DFT results

At the B3LYP-D4/C-PCM with no outer waters level, [Cu(H2O2)(O2)(H2O)4]⁺ in aqueous solution (octahedral, triplet, ligand bound by 1 O and 1 OH, protonated at O and coordinated O; ligand, in any protonation state: peroxide) (remark: a ligand is largely a radical, so the oxidation state is only formal) shows a O-H bond length of the most positive H of 0.976 Å, a zero-point energy of 344.0 kJ/mol and a coordination number of Cu of 6.

At the B3LYP-D4/C-PCM with no outer waters level, aqueous [AsO(PO4)(OH)]³⁻ (trigonal pyramidal, singlet, ligand bound by 1 phosphoryl O; ligand, in any protonation state: phosphate) shows a O-H bond length of the most positive H of 0.998 Å, a zero-point energy of 83.2 kJ/mol and a coordination number of As of 3.

According to B3LYP-D4/C-PCM with no outer waters, [Zn(C6H5N3)2(H2O)4]2+ (solvent: water) (octahedral, singlet, ligand bound by 2 ring N, protonated at ring N ×2; ligand, in any protonation state: benzotriazole) has a O-H bond length of the most positive H of 0.971 Å, a zero-point energy of 826.8 kJ/mol and a coordination number of Zn of 6.

At the B3LYP-D4/C-PCM with no outer waters level, [Ru(C2H7NO)2(H2O)2]2+ (solvent: water) (octahedral, singlet, ligand bound by 2 alcohol OH and 2 amine N, protonated at coordinated alcohol O ×2; ligand, in any protonation state: ethanolamine) shows a O-H bond length of the most positive H of 0.971 Å, a zero-point energy of 670.9 kJ/mol and a coordination number of Ru of 6.

According to B3LYP-D4/C-PCM with no outer waters, [Zr(C2H4NO2)(OH)2(H2O)3]⁺ in aqueous solution (pentagonal bipyramidal, singlet, ligand bound by 1 amine N and 1 carboxyl O; ligand, in any protonation state: glycinate) has a O-H bond length of the most positive H of 0.971 Å, a zero-point energy of 442.7 kJ/mol and a coordination number of Zr of 7.